a-HfO2/a-SiO2 stack, Si atom (bonded to 4 O at 1.60 to 1.64 Å; 7.4 Å from the defect's centre; 1.5 Å into the amorphous SiO2 from the other interface) at interstitial H (charge +1; 5.7 Å into the amorphous SiO2 from the interface) in a stack
functional: HSE06 ΔSCF
remark: atoms' shifts narrowly missed their lab check; one small model of the interface; the frozen core made Si's shifts 12% too large in test molecules
Si 2p core-level shift relative to the same atom in the defect-free structure: 0.27 eV

model of the nitrided Si(001)–SiO2 interface, Si atom (bonded to 1 O at 1.66 Å, 1 N at 1.70 Å and 2 Si at 2.33 to 2.42 Å; bonded to the added N; 1.1 Å into the Si from the interface) at a regular Si-Si bond with added N (charge -1; 1.0 Å into the Si from the interface) in a stack
functional: HSE06 ΔSCF
remark: atoms' shifts narrowly missed their lab check; one small model of the interface; the frozen core made Si's shifts 12% too large in test molecules
Si 2p core-level shift relative to the same atom in the defect-free structure: -0.18 eV

SiO2/GaN(1-100) interface, Si atom (bonded to 3 O at 1.62 to 1.66 Å and 1 Si at 2.44 Å; 1.4 Å from the defect's centre; 5.7 Å into the amorphous SiO2 from the interface) at an O vacancy (charge 0; 5.5 Å into the amorphous SiO2 from the interface) in a stack
functional: PBEsol ΔSCF on HSE06 geometries
remark: atoms' shifts narrowly missed their lab check; one small model of the interface; the frozen core made Si's shifts 12% too large in test molecules
Si 2p core-level shift relative to the same atom in the defect-free structure: -0.47 eV
initial-state term of ΔEB(Si 2p) relative to the same atom in the defect-free model: 0.00 eV
final-state component of the Si 2p CLS vs. the same atom in the defect-free cell: -0.47 eV

Si3N4 on (001) silicon, Si atom (bonded to 4 Si at 2.36 to 2.60 Å; 2.2 Å from the defect's centre; 7.9 Å into the Si from the other interface) at a Si vacancy (charge -2; 9.3 Å into the Si from the interface) in a stack
functional: r2SCAN ΔSCF on HSE06 geometries
remark: atoms' shifts narrowly missed their lab check; one small model of the interface; the frozen core made Si's shifts 12% too large in test molecules
Si 2p core-level shift relative to the same atom in the defect-free structure: -0.94 eV

4H-SiC, interstitial O atom adjacent to a S-on-C substitution, 4H polytype, charge 0, on the C site with 4 Si at 1.89 Å, atom: Si with 1 O at 1.74 Å, 3 C at 1.88 to 1.94 Å and 1 S at 2.27 Å, 1.7 Å from the defect
functional: PBEsol ΔSCF on r2SCAN geometries
remark: such values missed their lab check; the frozen core may make Si's shifts 10 to 20% too large
Si 2p XPS chemical shift vs. the equivalent site in the defect-free crystal: 0.32 eV
Si 2p XPS chemical shift vs. the mean of all silicon sites in the defect-free crystal: 0.34 eV

Si4O5N2 on Si(001), Si atom (bonded to 1 H at 1.47 Å, 2 O at 1.61 to 1.62 Å and 1 N at 1.72 Å; 1.9 Å from the defect's centre; 4.6 Å into the amorphous Si4O5N2 from the other interface) at an O vacancy (charge +1; spin moment 1 μB; 4.7 Å into the amorphous Si4O5N2 from the interface) in a stack
functional: HSE06 ΔSCF
remark: atoms' shifts narrowly missed their lab check; one small model of the interface; the mean of any spin-split line; atoms move off their sites; a bond of the stack has broken; the frozen core made Si's shifts 12% too large in test molecules
Si 2p core-level shift relative to the same atom in the defect-free structure: -0.72 eV

SiO2 film on (11-20)-oriented 4H-SiC, Si atom (bonded to 3 C at 1.87 to 1.88 Å and 1 Si at 2.17 Å; bonded to the added Si; 1.9 Å into the 4H-SiC from the interface) at Si on C's site (charge 0; 3.7 Å into the 4H-SiC from the interface) in a stack
functional: r2SCAN ΔSCF on HSE06 geometries
remark: atoms' shifts narrowly missed their lab check; one small model of the interface; the frozen core made Si's shifts 12% too large in test molecules
Si 2p binding energy shift with respect to the average in the interior of defect-free 4H-SiC: -0.71 eV

cubic Y2O3 (Ia-3), Si on Y's site next to interstitial H, charge +2, on the Y site with 6 O at 2.25 to 2.33 Å, atom: Si with 4 O at 1.68 to 1.69 Å, part of the defect
functional: HSE06 ΔSCF on r2SCAN geometries
remark: such values missed their lab check; the frozen core may make Si's shifts 10 to 20% too large
Si 2p BE shift referenced to the silicon-on-yttrium defect with charge +1: 0.26 eV